| Compound | Symmetry | Case | Functional | d(In–P) of the most stretched bond at tensile strain ε = 0% [Å] | d(In–P) of the most stretched bond at tensile strain ε = 1% [Å] | d(In–P) of the most stretched bond at tensile strain ε = 2.5% [Å] | d(In–P) of the most stretched bond at tensile strain ε = 5% [Å] | d(In–P) of the most stretched bond at tensile strain ε = 7.5% [Å] | d(In–P) of the most stretched bond at tensile strain ε = 10% [Å] |
|---|---|---|---|---|---|---|---|---|---|
| In1 P1 | F-43m | ordered C-for-P substitution (1 per 8 P sites), F-43m In8P7C cell, zero net charge, [111] tensile loading, transverse and shear stresses relaxed | DFT-r2SCAN | 2.591 | 2.603 | 2.622 | 2.662 | 2.714 | 2.780 |